Computed values

Formula	System	Method	Remark	Lowest-formation-energy charge state, E_F at VBM of β-Ga₂O₃ [e]	Stable defect charge with Fermi energy at the conduction band bottom of β-Ga₂O₃ [e]
W on Ga's site with added H near the interface of amorphous Al2O3 on β-Ga2O3(-201)	7.0 Å into the β-Ga2O3 from interface 1	DFT (r2SCAN)	one site in one model; shallow levels aren't counted; the passivant doesn't stay bonded at the defect; its depth differs with its charge	4	1